First-principles data

InBiS2 (indium bismuth sulfide) in P-6m2
functional: PET-OMAD-S (machine-learned potential)
formation energy per atom: -0.12 eV atom⁻¹

Zr2Ta3C5 (zirconium tantalum carbide) in C2/m
functional: MACE-MPA-0 (machine-learned potential)
formation energy per atom: -0.78 eV atom⁻¹

Mn-Co-Ni-Al compound MnCo4Ni11Al4 in P4/mmm
functional: GGA-PBE
formation energy per atom: -0.30 eV atom⁻¹

Mn-Pt-Al compound Mn6PtAl2 in P-62m
functional: SCAN
remark: doubtful
formation energy per atom: 0.22 eV atom⁻¹

CaSc2ZrO6 (calcium scandium zirconium oxide) in R32
functional: GGA-PBE
formation energy per atom: -3.26 eV atom⁻¹

PrMnB4 in Pbam
functional: GGA-PBE
formation energy per atom: -0.47 eV atom⁻¹

L10 GaMn in P4/mmm
functional: LDA
remark: not the ground state; doubtful: it includes the strain energy of another functional's geometry
formation energy per atom: 0.10 eV atom⁻¹

AuSbP2O7 in C2
functional: GGA-PBEsol
formation energy per atom: -1.62 eV atom⁻¹